We ran hybrid DFT (HSE06) on Al<sub>3</sub>CrS<sub>6</sub> (space group R3) and found that its calculated minimum direct band gap is 2.99 eV.

We ran DFT (r2SCAN) on Ti<sub>2</sub>CoIr<sub>2</sub>AuAl<sub>2</sub> (space group P-4m2) and found that its absolute value of eQV_zz/h at the cobalt nucleus is 10.1 MHz, its highest nuclear quadrupole resonance frequency of cobalt is 2.15 MHz, its Al-site V<sub>zz</sub> is 0.26 ×10²¹ V/m², its EFG asymmetry (Al) is 0.56, its absolute value of eQV_zz/h at the aluminum nucleus is 0.919 MHz and its highest nuclear quadrupole resonance frequency of aluminum is 0.262 MHz.

We ran DFT (r2SCAN) on barium diazenide (BaN<sub>2</sub>) (space group I4/mmm) and found that its orbital-resolved DOS at E<sub>F</sub> for Ba 5d (eV⁻¹ per Ba atom) is 0.022 and its orbital-resolved DOS at E<sub>F</sub> for N 2p (eV⁻¹ per N atom) is 0.11.

When LaYNi<sub>2</sub>Ge<sub>2</sub> (space group P-3m1) is calculated with DFT (r2SCAN), the ΔH<sub>f</sub> is -0.77 eV atom⁻¹.

When K<sub>8</sub>Au<sub>2</sub>O<sub>3</sub> (space group C2/m) is calculated with r²SCAN+rVV10, the average QTAIM charge of K is 0.77 e, the average QTAIM charge of Au is -0.85 e and the average QTAIM charge of O is -1.48 e.

We ran DFT (r2SCAN) on TiNbB<sub>3</sub> (space group Cmcm) and found that its elastic constant C<sub>44</sub> is 244 GPa, its elastic constant C<sub>55</sub> is 255 GPa and its elastic constant C<sub>66</sub> is 245 GPa.

We ran DFT (r2SCAN) on Ti<sub>3</sub>MnAl<sub>3</sub>Ge<sub>2</sub> (space group P-62m) and found that its Ge-site V<sub>zz</sub> is -2.64 ×10²¹ V/m², its EFG asymmetry (Ge) is 0.00, its absolute value of eQV_zz/h at the germanium nucleus is 12.5 MHz and its highest nuclear quadrupole resonance frequency of germanium is 2.08 MHz.

When ZnAuTe<sub>2</sub> (space group I-42d) is calculated with r²SCAN+rVV10, the spectral width of the hyperbolic regime is 0.00 eV and the average interband ε₂ between 800 and 2500 nm is 13.

When YNiGa2Al4 (space group P4/mmm) is calculated with DFT (r2SCAN), the mean Y Bader volume is 16.6 Å^3, the mean Ni Bader volume is 29.8 Å^3, the mean Ga Bader volume is 27.2 Å^3 and the mean Al Bader volume is 9.1 Å^3.

When Sr2MnAlTe5 (space group Cmc21) is calculated with r²SCAN+rVV10, the ΔH<sub>f</sub> is -1.13 eV atom⁻¹.

We ran DFT (r2SCAN) on YRhZn (space group Cmcm) and found that its elastic constant C<sub>44</sub> is 41.1 GPa, its elastic constant C<sub>55</sub> is 58.9 GPa and its elastic constant C<sub>66</sub> is 41.8 GPa.

When MgPd<sub>3</sub>Al<sub>3</sub> (space group R-3m) is calculated with DFT (r2SCAN), the λ<sub>dip</sub> (reflectance) is 470 nm and the reflectivity at the dip is 35 %.